Crystal	Symmetry	System	Method	Remark	Result
O12 Tm6 U1	R-3	Mg substituting for Tm	r2SCAN with HSE06 band edges	4f levels left out	(-/0) defect level above the top of the valence band 1.23 eV; (-/0) defect level below the bottom of the conduction band 2.49 eV
F9 Fe2 Sc1	P-3m1	(01-11) face, outermost layer a half-occupied layer of F, subsurface Fe2ScF6, from the bulk band edges	r2SCAN+U	-	EA 6.5 eV
BaSiF6	R-3m	(01-12) surface, ending in half a plane of F over 2 F and BaSi	r2SCAN meta-GGA	-	offset of occupied surface levels above the VB edge 0.55 eV; onset of empty surface states below the bulk CB edge 1.02 eV; mean in-plane tensile surface stress 0.9 N/m
Mn5Si3-type Y5Si3	-	Si–Y exchange defect, charge: 0	r2SCAN meta-GGA	-	E_f (close antisite pair) 5.79 eV
ZnO (zinc(II) oxide)	P63mc	(11-20) face, outermost layer ZnO, subsurface ZnO	r2SCAN meta-GGA	-	surface relaxation Δz of the outer Zn atoms (relative to the slab center, outward positive) -0.22 Å; surface relaxation Δz of the outer O atoms (relative to the slab center, outward positive) 0.01 Å
Ni3P2	C2/m	(001) surface, ending in NiP over Ni	r2SCAN meta-GGA	-	surface relaxation Δz of the outer Ni atoms (relative to the slab center, outward positive) -0.26 Å; surface relaxation Δz of the outer P atoms (relative to the slab center, outward positive) 0.06 Å
As1 Ba1 Se3	P21/c	F substituting for Se, Wyck. 4e, frac. coords [0.13, 0.19, 0.95]	r2SCAN+rVV10 with HSE06 band edges	further charges may be stable	(-/+) defect level above the top of the valence band 0.94 eV; (-/+) defect level below the bottom of the conduction band 1.48 eV
Nb1 O4 Sb1	Pna21	O vacancy, 4a (0.08, 0.7, 0.44)	DD-RSH-CAM	further charges may be stable	(+/2+) defect level above the top of the valence band 3.30 eV; (+/2+) defect level below the bottom of the conduction band 1.00 eV; (0/+) defect level above the top of the valence band 3.33 eV; (0/+) defect level below the bottom of the conduction band 0.96 eV
Rb2UF6	Cmcm	(010) surface, ending in 2 F over 2 Rb, from the bulk band edges	r2SCAN+U	-	EA 2.6 eV
Cu1 Ga4 In1 Se8	P-42m	(0 0 1) face, outermost layer a half-occupied layer of Cu, subsurface 2 Se, from the bulk band edges	r2SCAN+rVV10	-	VBM depth below vacuum 5.3 eV
ZnBeSe2	I-42d	Zn migration by the vacancy mechanism, charge: 2, path: the easiest	HSE06 on a learned potential's paths	-	activation barrier for hopping 0.94 eV
BaTi4O9 (barium tetratitanate)	Pmmn	C substituting for O, crystallographic site 2b, atomic coordinates (0.25, 0.75, 0.16)	r2SCAN with HSE06 band edges	further charges may be stable	photoluminescence linewidth at 300 K for recombination of a valence-band hole with the defect in charge state -2 0.61 eV